DFT results

Bi$_4$Te$_3$O$_4$ [Amm2], at the lattice parameters of Bi$_4$Se$_3$O$_4$ by DFT (PBEsol) -> average DOS within approximately ±0.4 eV of the Fermi level 0.110 states/eV per atom
HfZr$_2$SiC$_4$ [P3m1], -1.5% biaxial strain parallel to (11$\bar{2}$0) by DD-r2SCANH -> calculated direct band gap 1.598 eV
CsBrF$_2$ [Pnnm], under 8 GPa pressure by r2SCAN+D4 (remark: without LO-TO splitting) -> maximum zone-center phonon frequency (no LO-TO splitting) 456 cm-1
Cu$_2$CdGeSe$_3$Te [Cm] by DFT (PBEsol) -> G$_{Hill}$ 23.14 GPa, Young's modulus E in the Hill approximation 61.76 GPa, Poisson's ratio (Voigt–Reuss–Hill average) 0.335, isotropic aggregate V$_P$ 3.978 km/s, isotropic aggregate V$_S$ 1.984 km/s, Debye temperature (elastic) 230.1 K
CaLa$_3$ [P$\bar{6}$m2], at the lattice parameters of CaY$_3$ by DFT (PBEsol) -> out-of-plane (c-axis) ρλ product 32.39 10⁻¹⁶ Ω m²
W$_2$CuPt [Pmmm] by hybrid DFT (HSE06) -> calculated VBM–CBM gap 0.00 eV
Ir$_2$RhZn [I$\bar{4}$m2] by DFT (PBEsol) -> single-crystal elastic constant C13 227.0 GPa, single-crystal elastic constant C33 423.1 GPa, single-crystal elastic constant C44 169.3 GPa, direction-averaged ω$_p$ 4.809 eV, basal-plane Drude plasma energy ħω_p 5.200 eV, c-axis Drude plasma frequency 3.912 eV
Ba$_3$SrAg$_4$Se$_6$ [Cm], -0.5% biaxial strain parallel to (100) by hybrid DFT (HSE06) -> calculated VBM–CBM gap 1.99 eV
In3AsSb2 [P-4m2] by PET-OMAD-S (machine-learned potential) -> average lattice thermal conductivity at 300 K 7.593 W/m·K, lattice thermal conductivity perpendicular to the c axis at 300 K 8.169 W/m·K, c-axis κ$_{lat}$ at 300 K 6.441 W/m·K, average κ$_L$ at 300 K (isotopically pure) 7.616 W/m·K
Fe3Al2Ge [P-3m1], on the lattice of Fe3Al2Si by DFT (r2SCAN) -> average DOS within approximately ±0.2 eV of the Fermi level 0.772 states/eV per atom, near-E$_F$ spin polarization -64.13 %, maximum local spin moment 0.681 Bohr magnetons
Nb3CoAl3Si2 [P-62m] by DFT (r2SCAN) -> bulk resistivity at room temperature 50.7 micro-ohm cm
GaSbO$_4$ (gallium antimonate) [C2/m] by optB88-vdW (remark: doubtful: it includes the strain energy of another functional's geometry) -> heat of formation -1.67 eV per atom
MnNi$_5$P [P4/mmm] by DFT (PBEsol) -> heat of formation -0.31 eV per atom
Sr$_3$Bi$_2$S$_4$Te$_2$ [R$\bar{3}$m] by mTASK -> CBM effective mass 0.30 m₀
TiNbCSi [Pmm2] by DFT (PBEsol) -> Debye temperature (elastic) 467.9 K
Sn$_2$TaSb$_3$O$_{12}$ [P1] by DFT (PBEsol) (remark: doubtful: two programs disagree under PBEsol) -> calculated VBM–CBM gap 0.43 eV